Calculated properties

Ni(iPr-amd) adsorbed on Ni/Si-terminated NiSi(010) (axes b < a < c), iPr-amd: N,N'-diisopropylacetamidinate by optB88-vdW//rev-vdW-DF2 (remark: the same calculation in rev-vdW-DF2 missed its lab check) → energy of formation from Ni(s), CH4(g), NH3(g) and H2(g) 4.03 eV
HCO adsorbate on Rh(111) predosed with 1.3 hfac per square nanometre, 1.57 nm² cell, hfac: hexafluoroacetylacetonate by RPBE//rev-vdW-DF2 (remark: the same calculation in rev-vdW-DF2 missed its lab check on clean surfaces) → formation energy relative to CH4(g), H2O(g) and H2(g) 1.94 eV
SiCH3 on PF3-precovered (2.9 nm⁻²) Ni-terminated δ-Ni2Si(100), b<a<c, A = 1.05 nm² by RPBE//rev-vdW-DF2 (remark: the same calculation in rev-vdW-DF2 missed its lab check on clean surfaces) → formation energy relative to CH4(g), SiH4(g) and H2(g) -0.06 eV, ΔE_ads relative to the clean surface (positive = weaker adsorption) 0.22 eV
oxygen interstitial close to the amorphous La2O3/amorphous SiO2 interface, 2.7 Å into the amorphous La2O3 from interface 1, bonded to 2 La + 1 O at charge 0, bonded to 3 La + 1 Si at charge -2, Fermi level at the VBM of amorphous La2O3, against O2 molecules by HISS (remark: one site in one model; includes a wider rearrangement of the stack; the defect moves or rebonds away from this site; not converged with the cell's size; not checked against measurements) → E_f (q = -2) 3.96 eV
interstitial O near the interface of SiO2 on Si0.5Ge0.5(001) strained to Si, 2.4 Å into the amorphous SiO2 from interface 1, bonded to 2 Si at charge 0, bonded to 2 Si at charge -2, Fermi level at the VBM of Si0.5Ge0.5, against O2 molecules by HISS (remark: one site in one model; the defect moves or rebonds away from this site; not checked against measurements) → E_f (q = 0) 1.24 eV
SiH2SiH2 adsorbed on a silicon-terminated Mo3Si(110) slab precovered with 4.4 chlorine atoms per nm², A = 1.35 nm² by rev-vdW-DF2 (remark: this method missed its lab check on clean surfaces) → ΔE_form (ref. SiH4(g) and H2(g)) -2.01 eV, ΔE_ads relative to the clean surface (positive = weaker adsorption) -0.16 eV
adsorbed Mo(PF3)5 on β-phase Mo2N(001) with a mixed Mo–N termination by r2SCAN+rVV10//rev-vdW-DF2 (remark: the same calculation in rev-vdW-DF2 missed its lab check; some starts fell apart, so it may be short-lived) → energy of formation from Mo(s), HF(g), PH3(g) and H2(g) -13.34 eV
an O vacancy near the interface of SiO2 on the polar faces of Al0.25Ga0.75N, 1.0 Å into the amorphous SiO2 from interface 1, the metal face, (0001), of Al0.25Ga0.75N against SiO2, at a site bonded to 1 Al + 1 Si, Fermi level at the VBM of Al0.25Ga0.75N, against O2 molecules by hybrid DFT (HSE06) (remark: one site in one model; includes a wider rearrangement of the stack; not checked against measurements) → E_f (q = +2) 1.18 eV
near-interfacial V_Si center in a Si2N2O-on-Si(001) stack, in Si, 2.3 Å from interface 1, site coordinated by 4 Si, E_F at the Si VBM, chemical potential referenced to Si by hybrid DFT (HSE06) (remark: one site in one model; a nearby site is lower; a lower state of another sort isn't counted; includes a wider rearrangement of the stack; not checked against measurements) → E_f (q = +1) 2.33 eV
Mo(CO)4 adsorbed on Mo/Si-terminated tetragonal MoSi2(110) by rev-vdW-DF2 (remark: this method missed its lab check; a ligand is bound by another atom than usual) → energy of formation from Mo(s), CH4(g), H2O(g) and H2(g) 5.02 eV
SiH3 adsorbed on a silicon-terminated NiSi2(111) slab precovered with 9.5 chlorine atoms per nm², A = 1.15 nm² by optB88-vdW//rev-vdW-DF2 (remark: the same calculation in rev-vdW-DF2 missed its lab check on clean surfaces; the surface itself rearranges; the layer rearranges into a higher form than its reference, and a lower one may exist) → ΔE_form (ref. SiH4(g) and H2(g)) 0.38 eV, ΔE_ads relative to the clean surface (positive = weaker adsorption) 1.05 eV
Ni(iPr-dad) adsorbed on Al-terminated Ni2Al3(10-11), iPr-dad: 1,4-diisopropyl-1,4-diazabutadiene by RPBE//rev-vdW-DF2 (remark: the same calculation in rev-vdW-DF2 missed its lab check) → energy of formation from Ni(s), CH4(g), NH3(g) and H2(g) 7.62 eV
SiIOCH3 on the Si-terminated ZrSi2(021) surface (axes c < a < b) by rev-vdW-DF2 (remark: this method missed its lab check) → E_f vs. CH4(g), H2O(g), SiH4(g), HI(g) and H2(g) -1.51 eV
interstitial oxygen close to the interface between Al2O3 and Al0.25Ga0.75N(0001), 0.9 Å into the amorphous Al2O3 from interface 1, the Ga face, (0001), of Al0.25Ga0.75N against Al2O3, bonded to 3 Al at charge +1, bonded to 3 Al at charge -2, Fermi level at the VBM of Al0.25Ga0.75N, against O2 molecules by hybrid DFT (HSE06) (remark: one site in one model; the defect moves or rebonds away from this site; not checked against measurements) → E_f (q = 0) 0.74 eV
carbon interstitial close to the amorphous Al2O3/amorphous InGa3Zn2O8 interface, 0.8 Å into the amorphous InGa3Zn2O8 from interface 2, bonded to 1 Ga + 2 O at charge +2, bonded to 1 Ga + 1 In + 1 O at charge 0, Fermi level at the VBM of amorphous InGa3Zn2O8, against graphite by hybrid DFT (HSE06) (remark: one site in one model; not checked against measurements) → E_f (q = +1) 0.35 eV, E_f (q = 0) 3.29 eV
interstitial Si near the interface of HfO2/SiO2 on Si(001), 2.2 Å into the amorphous SiO2 from interface 2, the first interface of SiO2 with HfO2, bonded to 4 O at charge +2, bonded to 2 O at charge 0, Fermi level at the VBM of Si, against Si by hybrid DFT (HSE06) (remark: one site in one model; includes a wider rearrangement of the stack; the defect moves or rebonds away from this site; not converged with the cell's size; its depth differs with its charge; not checked against measurements) → E_f (q = +2) 0.53 eV
CHOH on I-precovered Mo(110) (5.3 I/nm²), A = 1.12 nm² by r2SCAN+rVV10//rev-vdW-DF2 (remark: the same calculation in rev-vdW-DF2 missed its lab check on clean surfaces) → formation energy relative to CH4(g), H2O(g) and H2(g) 1.71 eV
F on O's site in amorphous Ga-Zn oxide (Ga:Zn = 1:2), mean over sites, Fermi level at the conduction band minimum, against ½F2 and ½O2 by DFT (r2SCAN) (remark: a learned potential made the glass; not checked against measurements) → E_f (q = +1) -0.74 eV
Si interstitial near the SiO2/Si3N4 interface, 1.8 Å into the amorphous SiO2 from interface 1, bonded to 1 N + 2 O + 1 Si at charge +2, bonded to 2 O + 2 Si at charge 0, Fermi level at the VBM of amorphous Si3N4, against Si by hybrid DFT (HSE06) (remark: one site in one model; not checked against measurements) → E_f (q = +1) 0.67 eV
interstitial Li near the interface of amorphous Al2O3 on amorphous InGaZn4O7, 1.3 Å into the amorphous Al2O3 from interface 1, bonded to 4 O at charge +1, Fermi level at the VBM of amorphous InGaZn4O7, against bcc Li by hybrid DFT (HSE06) (remark: one site in one model; a hybrid's energy for a metal is a doubtful reference; not checked against measurements) → E_f (q = +1) -4.47 eV
AlFI adsorbed on Al-terminated NiAl(100) by optB88-vdW//rev-vdW-DF2 (remark: the same calculation in rev-vdW-DF2 missed its lab check; some starts fell apart, so it may be short-lived) → energy of formation from Al(s), HF(g), HI(g) and H2(g) -4.23 eV
single H atom on Al3Sc(111) terminated by both Al and Sc, bearing 3.0 C5H5 per nm², A = 2.03 nm² by RPBE//rev-vdW-DF2 (remark: the same calculation in rev-vdW-DF2 missed its lab check on clean surfaces; the surface itself rearranges; may include a further rebuilding of the surface) → formation energy w.r.t. H2 gas -0.21 eV
Zn substituting for Hf near the a-HfO2/a-In3GaZn2O8 interface, depth 1.7 Å in a-HfO2 from interface 2, CN(O) = 6, E_F at the a-In3GaZn2O8 VBM, chemical potentials from hcp Zn and hcp Hf by DFT (r2SCAN) (remark: one site in one model; not checked against measurements) → E_f (q = +1) 9.01 eV, E_f (q = 0) 9.19 eV, E_f (q = -1) 10.07 eV
interstitial O near the interface of amorphous ZrO2 on amorphous Al2O3, 0.2 Å into the amorphous Al2O3 from interface 2, bonded to 1 Al + 1 O + 2 Zr at charge 0, bonded to 1 Al + 2 Zr at charge -2, Fermi level at the VBM of amorphous ZrO2, against O2 molecules by hybrid DFT (HSE06) (remark: one site in one model; not converged with the cell's size; not checked against measurements) → E_f (q = -2) 4.92 eV
interstitial O near the interface of Hf0.5Zr0.5O2/SiO2 on Si(001), 3.3 Å into the amorphous Hf0.5Zr0.5O2 from interface 3, the second interface of SiO2 with Hf0.5Zr0.5O2, bonded to 1 Hf + 2 Zr at charge -2, Fermi level at the VBM of Si, against O2 molecules by HISS (remark: one site in one model; includes a wider rearrangement of the stack; the defect moves or rebonds away from this site; not converged with the cell's size; not checked against measurements) → E_f (q = -2) -2.33 eV
C2H5 adsorbed on Ru(0001) precovered with 3.1 Me-amd per nm², 1.59 nm² cell, Me-amd: N,N'-dimethylacetamidinate by r2SCAN+rVV10//rev-vdW-DF2 (remark: the same calculation in rev-vdW-DF2 missed its lab check on clean surfaces) → ΔE_form (ref. CH4(g) and H2(g)) 1.46 eV
Ti(N(CH3)2)3 adsorbed at the Si/Ti termination of Ti5Si3(0001) by rev-vdW-DF2 (remark: this method missed its lab check; the program warned about an electronic state) → energy of formation from Ti(s), CH4(g), NH3(g) and H2(g) 1.08 eV
CHNC(ads) on RuAl(110) with Al/Ru termination by r2SCAN+rVV10//rev-vdW-DF2 (remark: the same calculation in rev-vdW-DF2 missed its lab check; the slab's lower magnetic state isn't used) → formation energy relative to CH4(g), NH3(g) and H2(g) 3.65 eV
F interstitial defect in amorphous InGaZnO4, cooling rate = 3 K/ps, site where it relaxes to a fluoride ion at charge -1, F bonded to Ga at 2.00 Å, Zn at 2.13 Å, In at 2.30 Å, E_F at the conduction band bottom, against ½F2 by hybrid DFT (HSE06) (remark: a learned potential made the glass; not checked against measurements; one site in one model; includes a lasting rearrangement of the glass) → E_f (q = -1) -3.36 eV
H interstitial close to the Si(001)/Si4O5N2 interface, 4.3 Å from interface 1 on the amorphous Si4O5N2 side, Fermi level at the Si VBM, H2 molecules as reference, 1 N neighbours (q = +1), 1 Si neighbours (q = -1) by hybrid DFT (HSE06) (remark: one site in one model; its depth differs with its charge; not checked against measurements) → E_f (q = +1) 0.62 eV
interstitial O2 molecule in a-InGaO with In:Ga = 1:5, located by a void, where at net charge 0 it sits as triplet molecular O2, one end forming a 2.55 Å In–O bond and the other O free of metal bonds, electron chemical potential at the CBM, referred to gaseous O2 by DD-PBE0 (remark: a learned potential made the glass; not checked against measurements, and a related check on crystals missed; without dispersion; one site in one model) → E_f (q = -1) -0.19 eV, E_f (q = -2) -1.45 eV
substitutional fluorine impurity (F_O) in an amorphous oxide of Ga and Zn in the atomic ratio 2:1, site: O, original coordination: 2 Ga (1.82, 1.95 Å) + 1 Zn (1.98 Å), Fermi level: CBM, reference states: ½F2 and ½O2 by DFT (r2SCAN) (remark: a learned potential made the glass; not checked against measurements; one site in one model) → E_f (q = +1) -0.42 eV